{"compound": "Sn2AgTe3", "space_group": "P-3m1", "system": "(01-12)-oriented surface, slab: large", "method": "the study of adsorption in HSE06+D4 (starting from r2SCAN+rVV10's structures)", "adsorption energy of CO by HSE06+D4 [eV]": -0.19}
{"compound": "Nb2ZrBa3O9", "space_group": "P63/mmc", "system": "(0001)-oriented surface, slab: large", "method": "the study of adsorption in HSE06+D4 (starting from r2SCAN's structures)", "adsorption energy of CO by HSE06+D4 [eV]": -1.18}
{"compound": "Ag2HgGeTe4", "space_group": "I-4", "system": "(110) surface", "method": "the study of adsorption in HSE06+D4 (starting from r2SCAN's structures)", "adsorption energy of CO by HSE06+D4 [eV]": -0.46}
{"compound": "diindium pentatelluride(II)", "space_group": "C2/c", "system": "(001)-oriented surface", "method": "the study of adsorption in HSE06+D4 (starting from r2SCAN+rVV10's structures)", "adsorption energy of CO by HSE06+D4 [eV]": -0.14}
{"compound": "W7Nb", "space_group": "Im-3m", "system": "(110)-oriented surface", "method": "the study of adsorption in HSE06+D4 (starting from r2SCAN's structures)", "adsorption energy of CO by HSE06+D4 [eV]": -2.647}
{"compound": "SiSe2", "space_group": "P21/c", "system": "(100) surface", "method": "the study of adsorption in HSE06+D4 (starting from r2SCAN+rVV10's structures)", "adsorption energy of CO by HSE06+D4 [eV]": -0.18}
{"compound": "Ga2CuLiTe4", "space_group": "I-4", "system": "(100)-oriented surface", "method": "the study of adsorption in HSE06+D4 (starting from r2SCAN's structures)", "adsorption energy of CO by HSE06+D4 [eV]": -0.62}
{"compound": "Zn2AgBO4", "space_group": "I-42m", "system": "(103)-oriented surface", "method": "the study of adsorption in HSE06+D4 (starting from r2SCAN+rVV10's structures)", "adsorption energy of CO by HSE06+D4 [eV]": -1.35}
{"compound": "In2Ba3O6", "space_group": "I4/mmm", "system": "(001)-oriented surface", "method": "the study of adsorption in HSE06+D4 (starting from r2SCAN+rVV10's structures)", "adsorption energy of CO by HSE06+D4 [eV]": -0.79}
{"compound": "CuLiO", "space_group": "I4/mmm", "system": "(001)-oriented surface", "method": "the study of adsorption in HSE06+D4 (starting from r2SCAN's structures)", "adsorption energy of CO by HSE06+D4 [eV]": -0.38}
{"compound": "NbVO5", "space_group": "Pnma", "system": "(100) surface", "method": "the study of adsorption in HSE06+D4 (starting from r2SCAN's structures)", "adsorption energy of CO by HSE06+D4 [eV]": -0.50}
{"compound": "MoNbB3", "space_group": "Cmcm", "system": "(131)-oriented surface", "method": "the study of adsorption in HSE06+D4 (starting from r2SCAN's structures)", "adsorption energy of CO by HSE06+D4 [eV]": -1.69}
{"compound": "chalcopyrite magnesium silicon phosphide", "system": "(110)-oriented surface", "method": "the study of adsorption in HSE06+D4 (starting from r2SCAN's structures)", "adsorption energy of CO by HSE06+D4 [eV]": -0.62}
{"compound": "MnCs2Cl6", "space_group": "Fm-3m", "system": "(111)-oriented surface", "method": "the study of adsorption in HSE06+D4 (starting from r2SCAN's structures)", "adsorption energy of CO by HSE06+D4 [eV]": -0.16}
{"compound": "YCuAsO", "space_group": "P4/nmm", "system": "(102) surface", "method": "the study of adsorption in HSE06+D4 (starting from r2SCAN's structures)", "adsorption energy of CO by HSE06+D4 [eV]": -0.59}
{"compound": "ReCrSrO6", "space_group": "P312", "system": "(0001)-oriented surface", "method": "the study of adsorption in HSE06+D4 (starting from r2SCAN's structures)", "adsorption energy of CO by HSE06+D4 [eV]": -0.42}